Calculated properties

gas-phase adduct of Mo(CO)5 with Si2H6 preceding oxidative addition to form Mo(SiH3)2(CO)5, singlet | ωB97X-D3(BJ) | entropy relative to the separated reactants at 298 K and 1 bar: -151.3 J/(mol K) | bond length d_Mo–H of the additional bond between the two reacting species: 1.84 Å | order of the additional molybdenum-hydrogen bond between the two reacting species from Mayer analysis: 0.34 | Hirshfeld fragment charge (first reactant): 0.02 e